DFT-PBE run on monoclinic Ga3PAsSb (space group Cm, monoclinic), (0 1 0)-oriented surface, 4.1 Å thick finished: surface energy per unit area = 0.41 J/m²
DFT-PBEsol run on orthorhombic Mo2Re (space group Fmmm, orthorhombic), (0 0 1)-oriented surface, 19.9 Å thick finished: surface energy per unit area = 3.23 J/m²
r²SCAN+SOC run on tetragonal HfZrC2 (space group P4/mmm, tetragonal), (1 1 0)-oriented surface, 7.0 Å thick finished: surface energy per unit area = 1.82 J/m²
DFT (LDA) run on orthorhombic ZrTiSi2 (space group Pmn2_1, orthorhombic), (1 0 0)-oriented surface, 7.5 Å thick (remark: doubtful: it includes the strain energy of another functional's geometry) finished: surface energy per unit area = 2.16 J/m²
PET-MAD-S 1.6 (machine-learned potential) run on Ni2GaAl (space group Fm-3m), (110) surface, 8.1 Å film finished: surface energy per unit area = 1.44 J/m²
DFT-PBEsol run on B2 CoFe (space group Pm-3m), (110) surface, 4.0 Å film finished: surface energy per unit area = 2.60 J/m²
DFT-PBE run on orthorhombic YSc2N3 (space group Immm, orthorhombic), (0 1 0)-oriented surface, 9.4 Å thick finished: surface energy per unit area = 1.04 J/m²
DFT-PBE run on orthorhombic MgAl2 (space group Cmcm, orthorhombic), (1 0 0)-oriented surface, 8.3 Å thick finished: surface energy per unit area = 0.84 J/m²
BLYP run on hexagonal Ru3Ga (space group P6_3/mmc, hexagonal), (0001)-oriented surface, 8.7 Å thick (remark: doubtful: it includes the strain energy of another functional's geometry) finished: surface energy per unit area = 1.04 J/m²
MACE-MPA-0 (machine-learned potential) run on trigonal HgZnSSe (space group P3m1, trigonal), (11-20)-oriented surface, 8.1 Å thick finished: surface energy per unit area = 0.14 J/m²
PET-OMat-S (machine-learned potential) run on CsCl-type cesium iodide (space group Pm-3m, cubic), (1 1 0)-oriented surface, 9.6 Å thick finished: surface energy per unit area = 0.09 J/m²
DFT-PBE run on layered hexagonal aluminum nitride, (10-10)-oriented surface, 5.7 Å thick finished: surface energy per unit area = 1.81 J/m²
DFT-PBEsol run on monoclinic PdAg2 (space group C2/m, monoclinic), (1 0 0)-oriented surface, 6.9 Å thick finished: surface energy per unit area = 1.21 J/m²
PET-OMat-S (machine-learned potential) run on NiTi2 (space group Fm-3m), (111) surface, 10.0 Å film finished: surface energy per unit area = 1.26 J/m²
PET-OMat-S (machine-learned potential) run on WC-type vanadium mononitride, (11-20)-oriented surface, 9.5 Å thick finished: surface energy per unit area = 3.11 J/m²
DFT-r2SCAN run on monoclinic CaZrCo4Si4 (space group C2/m, monoclinic), (0 1 0)-oriented surface, 5.7 Å thick (remark: doubtful: it includes the strain energy of another functional's geometry) finished: surface energy per unit area = 2.33 J/m²